Computed values

| Crystal | Space group | Case | Functional | Remark | Result |
|---|---|---|---|---|---|
| indium arsenide | #216 | in tension along [111], other stresses relaxed | r2SCAN | - | transverse strain ε_[1-10] under an applied tensile strain of 1% -0.2 %; transverse strain ε_[1-10] under an applied tensile strain of 2.5% -0.5 %; transverse strain ε_[1-10] under an applied tensile strain of 5% -1.0 %; transverse strain ε_[1-10] under an applied tensile strain of 7.5% -1.4 %; transverse strain ε_[1-10] under an applied tensile strain of 10% -1.7 %; transverse strain ε_[1-10] under an applied tensile strain of 12.5% -1.9 % |
| bare MgO(100) surface | - | Cl atom (bonded to Mo) of intact adsorbed MoO2Cl2, coverage 0.71 per nm² | r²SCAN on r²SCAN+rVV10 geometries | a bond of the surface opens; less sure, as electrons probably drifted into a level that the hole pulls down | Bader charge on core-ionised Cl, counting the hole's positive charge 0.11 e; screening electrons gained by the adsorbate with the core hole (Bader count, which overstates charge transfer) 0.31 |
| interstitial O near the interfaces of HfO2 on an interfacial SiO2 layer on Si(001) | - | 1.1 Å into the amorphous SiO2 from interface 1, the upper (001) face of Si against SiO2, bonded to 2 Si at charge 0, bonded to 2 Si at charge -2, Fermi level at the VBM of Si, against O2 molecules | HSE06 | one site in one model; not converged with the cell's size; its depth differs with its charge; not checked against measurements | E^f (q = -1) 1.72 eV |
| one Ni atom on free-standing monolayer h-BN with a single B vacancy, at 6% biaxial tension | - | where it lands, in a periodic sheet of 71 atoms | HSE06+rVV10 on r²SCAN+rVV10 geometries | - | HOMO level, with the atom-side vacuum level as zero -6.64 eV; lowest unoccupied level relative to vacuum on the atom side -5.04 eV |
| Al(CH3)2Cl2* → Al(CH3)2Cl* + Cl* on Al/Ni-terminated NiAl(110) | - | - | rev-vdW-DF2 | - | Al-Cl bond length in the transition state (breaking bond) 2.47 Å; ν_imag of the transition state (magnitude, slab frozen) 64 cm-1; net adsorbate charge at the transition state from Bader analysis -0.91 e; ΔZPE‡ (forward) -0.01 eV |
| reaction Rh(CH2CHCH2)(CO)2(g) + 2 H2O(g) → Rh(s) + 2 CO2(g) + 3/2 C2H2(g) + 3 H2(g) | - | - | rev-vdW-DF2 | this method missed its lab check, putting depositions too far uphill | reaction energy (electronic) 3.05 eV; Gibbs reaction energy at 200 °C, all gases at 1 bar each 0.50 eV; Gibbs reaction energy at 300 °C, all gases at 1 bar each 0.10 eV; Gibbs reaction energy at 400 °C, all gases at 1 bar each -0.31 eV |
| a free-standing (101) film of 4 cation layers cut from tetragonal (P42/nmc) ZrO2 | - | indexed on a 3.6 × 3.6 × 5.2 Å cell, bare | one-shot HSE06 on r²SCAN+rVV10 orbitals and geometries | not checked against measurements | γ_surf (mean of both faces) 1.16 J/m^2; energy difference E − Em (m: bulk monoclinic P21/c phase) 507.2 meV per cation; bulk energy difference ΔE, parent phase minus monoclinic (P21/c) phase 96.6 meV per cation |
| polar Pca2₁ Hf0.5Zr0.5O2 with cation-site fractions of 6.25% Y and 6.25% Ta | - | stress-free, one quasi-random Hf14Zr14Y2Ta2O64 cell, uniform polarization reversal with the polar and spacer layers swapping roles | HSE06 on r²SCAN+rVV10 geometries | another path to the same state is lower | calculated band gap (at the transition state) 5.80 eV |